Computed values

r2SCAN+rVV10 predicts that La6GeAs2Se3 (C2/m) has a mean Bader basin volume (La) of 23.4 Å³, a mean Bader basin volume (Ge) of 35.8 Å³, a mean Bader basin volume (As) of 35.0 Å³ and a mean Bader basin volume (Se) of 34.3 Å³.
r²SCAN predicts that LiBa2AlSi2 (Ibam) has a quadrupole coupling size (Ba) of 23.4 MHz, a highest NQR line (Ba) of 12.9 MHz, a field gradient Vzz (Al) of 0.80 ×10²¹ V/m², a field gradient's asymmetry (Al) of 0.77, a quadrupole coupling size (Al) of 2.83 MHz and a highest NQR line (Al) of 0.777 MHz.
r2SCAN+U gives NiGa2GeO6 (C2/c) a nearest neighbours (Ga–O) of 1.81 Å, a nearest neighbours (Ge–O) of 1.85 Å and a nearest neighbours (Ni–O) of 2.02 Å.
r2SCAN+U+rVV10 gives Np$_{2}$VCl$_{8}$ (C2/m) an energy above hull of 51 meV/atom, a density of 4.84 g/cm³ and a formation energy with spin-orbit coupling of -2.130 eV/atom.
r2SCAN+rVV10 gives Rb2LiTaTe4 (Fddd) a mean Bader charge (Rb) of 0.82 e, a mean Bader charge (Li) of 0.86 e, a mean Bader charge (Ta) of 1.41 e and a mean Bader charge (Te) of -0.98 e.
r²SCAN predicts that Rb$_{2}$PbRh$_{3}$F$_{12}$ (R$\bar{3}$m) has a calculated band gap of 0.00 eV.
r2SCAN+U predicts that BaMnUO$_{6}$ (P312) has a hole mass (in the ab plane) of 5.7 m_e and a hole mass (along c) of 5.1 m_e.
HSE gives TlZrPS$_{5}$ (P$\bar{1}$) a calculated least direct gap of 2.62 eV, a calculated band gap with spin-orbit coupling of 2.41 eV and a calculated least direct gap with spin-orbit coupling of 2.62 eV.
r²SCAN predicts that Ba$_{8}$IrAg$_{2}$Au (P2/m) has a resistivity times mean free path along worst axis of 58.0 ×10⁻¹⁶ Ω m².
r2SCAN+rVV10 predicts that USc$_{3}$K$_{3}$Se$_{8}$ (No. 166) has an electron mass (in the ab plane) of 1.8 m_e.
In experiments on MgSe (zinc blende, F-43m), the band gap is 4.05 eV (300 K). HSE gives MgSe (Pm$\bar{3}$n) a calculated band gap of 3.37 eV.
r2SCAN shifted to the HSE06 gap gives CaAuF4 (I4/mcm) an onset of direct absorption at 1 per μm of 3.11 eV, a calculated onset above band gap of 0.03 eV, an onset of direct absorption at 10 per μm of 3.11 eV, a direct absorption at 589 nm of 0.00 per μm and an efficiency of an ideal solar cell 0.5 μm thick by direct absorption of 0.9 %.